DFT results

We ran r2SCAN+rVV10 on 6R-CaSi₂ (R-3m, no. 166) and found that its shear modulus G is 44 GPa and its elastic modulus (E) is 109 GPa.

We ran r²SCAN on La₂URu₂ (C2/c, no. 15) and found that its shear modulus G is 22 GPa and its elastic modulus (E) is 59 GPa.

We ran r2SCAN+rVV10 on Sc₂(CN₂)₃ (R-3c, no. 167) and found that its shear modulus G is 30 GPa and its elastic modulus (E) is 80 GPa.

When MgMn₂O(PO₄)₂ (Pnma, no. 62) is calculated with r2SCAN+U, the shear modulus G is 37 GPa and the elastic modulus (E) is 94 GPa.